| Formula | Theory | Remark | Result |
|---|---|---|---|
| AlCpI adsorbed on Al-terminated θ-CuAl2(001) | rev-vdW-DF2 | - | shortest Al(adsorbate)–Al(surface) bond length 2.63 angstrom; d_min(I–Al), adsorbate I to surface Al 2.75 angstrom; maximum Al-C bond length within the adsorbate 2.42 angstrom; maximum C–C bond distance in the adsorbate 1.43 angstrom; d(Al–I) in the adsorbate 2.98 angstrom |
| Al(C2H5)Cp adsorbed on Al-terminated γ-TiAl(110) | rev-vdW-DF2 | some starts fell apart, so it may be short-lived | shortest Al(adsorbate)–Al(surface) bond length 2.61 angstrom; d_min(Al–Ti), adsorbate Al to surface Ti 2.65 angstrom; d_min(C–Al), adsorbate C to surface Al 2.51 angstrom; maximum Al-C bond length within the adsorbate 2.18 angstrom; maximum C–C bond distance in the adsorbate 1.53 angstrom |
| AlCp adsorbed on Al/Sc-terminated Al3Sc(111) | rev-vdW-DF2 | - | shortest Al(adsorbate)–Al(surface) bond length 2.67 angstrom; maximum Al-C bond length within the adsorbate 2.32 angstrom; maximum C–C bond distance in the adsorbate 1.43 angstrom |